Computed values

compound & symmetry & functional & result \\
\hline
Ra2CuScO4 & P4/mmm & DFT-r2SCAN & nearest-neighbour Cu–O distance 1.79 Å; nearest-neighbour Sc–O distance 2.10 Å; nearest-neighbour Ra–O distance 2.84 Å \\
FrMnF3 & Pm-3m & r2SCAN+U shifted to the HSE06 gap & direct absorption onset at α = 10 μm⁻¹ 7.79 eV; α_dir(589 nm) 0.00 per μm; η_max of an ideal 0.5 μm thick solar cell (direct transitions only) 0.0 % \\
R-31 & P2_1 & r2SCAN+rVV10 shifted to the HSE06 gap & direct absorption onset at α = 1 μm⁻¹ 7.88 eV; calculated blueshift of the absorption onset from the bandgap 0.12 eV; direct absorption onset at α = 10 μm⁻¹ 7.99 eV; α_dir(589 nm) 0.00 per μm; η_max of an ideal 0.5 μm thick solar cell (direct transitions only) 0.0 % \\
ScTaCo2Bi2 & Pmn21 & DFT-r2SCAN & electron effective mass me* along the c direction 1.1 m0; me*[100] 1.5 m0; conduction-band effective mass along b 1.7 m0 \\
Sc5IrPt2In2 & P4/mbm & DFT-r2SCAN & volume 20.5 A^3/atom \\
Rb3PaSb3Se8 & R-3m & r2SCAN+rVV10 & width of the fully spin-polarized energy window below the VBM 1.22 eV; conduction band edge splitting ΔEc between spin channels 0.11 eV \\
Y8MgNi2Al & Imm2 & DFT-r2SCAN & 4d orbital population per Y atom (occupied states) 2.1; mean energy of the filled yttrium 4d states measured from the Fermi level -1.33 eV; 3d orbital population per Ni atom (occupied states) 8.9; mean energy of the filled nickel 3d states measured from the Fermi level -2.07 eV; 3p orbital population per Al atom (occupied states) 2.7; mean energy of the filled aluminum 3p states measured from the Fermi level -1.87 eV \\
SrMg9Pt2 & I4_1/amd & DFT-r2SCAN & lightness in the CIE L*a*b* color space 88; redness (a*) -1; CIE 1976 b* coordinate 5; C* 5 \\
Sm2Ru2O7 & Fd-3m & DFT-r2SCAN & 5d orbital population per Sm atom (occupied states) 1.2; occupied Sm 5d band center relative to the valence band maximum -4.63 eV; 4d orbital population per Ru atom (occupied states) 5.9; occupied Ru 4d band center relative to the valence band maximum -3.54 eV; 2p orbital population per O atom (occupied states) 4.9; occupied O 2p band center relative to the valence band maximum -4.20 eV \\
Ba2Cu2Te2S & C2/m & r2SCAN+rVV10 & electron DOS mass mde 0.78 m0; effective conduction band density of states (300 K) 1.7e+19 per cm³; E_CB2 − E_CB1 0.94 eV; valence-band hole effective mass 0.72 m0; DOS effective mass m*_DOS (holes) 2.5 m0; NV (300 K) 1e+20 per cm³ \\
ScZn & Pnma & DFT-r2SCAN & average atomic basin volume of scandium from Bader analysis 12.7 Å3; average atomic basin volume of zinc from Bader analysis 24.0 Å3 \\
Ca3Cd2O5 & C2/m & r2SCAN+SOC & SOC-induced valence-band spin splitting 0.00 meV; spin-splitting coefficient αVB 0.00 eV Å; CB spin splitting 0.00 meV; spin-splitting coefficient αCB 0.00 eV Å \\
RaGdAgTe3 & Cmcm & r2SCAN+rVV10 & E_above_hull 0.0 meV/atom; E_coh 4.23 eV per atom; crystallographic density Dx 7.24 g cm⁻³; ΔEf with SOC -1.448 eV per atom \\
Fe7Ge & I4/mmm & DFT-r2SCAN & electric field gradient Vzz at Ge 0.70 ×10²¹ V/m²; asymmetry parameter η of the Ge EFG tensor 0.00; magnitude of e²qQ/h at the Ge site 3.30 MHz; highest nuclear quadrupole resonance frequency of germanium 0.550 MHz \\
LaRh2GeBi & P4/nmm & DFT-r2SCAN & ⟨ε2^inter⟩ (800–2500 nm) 33 \\
SrMgZrPt2 & I-4m2 & DFT-r2SCAN & bare intraband plasma frequency ħω_p 3.20 eV; lowest unscreened intraband plasma energy over electric-field directions 3.06 eV; energy of the lowest plasmon mode 10.69 eV; fraction of incident sunlight absorbed by an opaque specimen 50 %; luminous transmittance T_lum for a 10 nm thin film 39 %; width of the hyperbolic frequency range 0.00 eV \\
CdMnIn4Se8 & P-4 & r2SCAN+rVV10 & 4d orbital population per Cd atom (occupied states) 10; occupied Cd 4d band center relative to the valence band maximum -7.92 eV; 3d orbital population per Mn atom (occupied states) 5.3; occupied Mn 3d band center relative to the valence band maximum -2.49 eV; 5s orbital population per In atom (occupied states) 1.0; occupied In 5s band center relative to the valence band maximum -5.88 eV \\
CaY5Ag6 & Cmmm & DFT-r2SCAN & nearest-neighbour Y–Ag distance 3.09 Å; nearest-neighbour Ca–Ag distance 3.19 Å \\
Nb2Te3O11 & P2_12_12 & DFT-r2SCAN & avg. Bader charge (Nb) 2.90 e; avg. Bader charge (Te) 2.47 e; avg. Bader charge (O) -1.20 e \\
La5Co2Te & I4/mcm & DFT-r2SCAN & volume 28.1 A^3/atom \\
RaGdAgSe3 & Cmcm & r2SCAN+rVV10 & occupied Se 4p band center relative to the valence band maximum -2.12 eV \\
K2TlLaBr6 & R3 & r2SCAN+rVV10 & formation energy per atom -1.86 eV per atom \\
C16H14CdN2O6 & C2/c & r2SCAN+rVV10 & valence-band hole effective mass at an angle of 5° to the reciprocal axis c* 1.4 m0; hole effective mass along the b axis 2.5 m0; valence-band hole effective mass at an angle of 5° to a 4.5 m0 \\
LaZr4Zn5 & P4/mmm & DFT-r2SCAN & bare intraband plasma frequency ħω_p 2.37 eV; lowest unscreened intraband plasma energy over electric-field directions 1.51 eV; energy of the lowest plasmon mode 13.94 eV; fraction of incident sunlight absorbed by an opaque specimen 43 %; luminous transmittance T_lum for a 10 nm thin film 18 %; width of the hyperbolic frequency range 0.00 eV \\